DFT results

Calculations on UGd3O4Cl4 in Pmm2 with r²SCAN+U yield a Bader partial charge averaged over Gd sites of 2.14 e, a Bader partial charge averaged over U sites of 2.16 e, a Bader partial charge averaged over O sites of -1.35 e and a Bader partial charge averaged over Cl sites of -0.79 e. With DFT-r2SCAN, we obtain for Pd8ZnSb2 in Immm a V_zz(Zn) of -0.75 ×10²¹ V/m², a (V_xx − V_yy)/V_zz at the Zn site of 0.84, a magnitude of the Zn quadrupole coupling constant of 2.21 MHz, a highest ν_NQR(Zn) of 0.601 MHz, a V_zz(Sb) of -3.28 ×10²¹ V/m² and a (V_xx − V_yy)/V_zz at the Sb site of 0.02. With DFT-r2SCAN, we obtain for Zn2IrMgSr in P4/mmm a density of electronic states at ε_F of 0.37 per eV per atom. With r²SCAN with spin–orbit coupling, we obtain for Al3Fe2 in I4/mmm a magnetic anisotropy constant K of 0.27 MJ/m³ and a MCA energy of 0.052 meV per magnetic atom.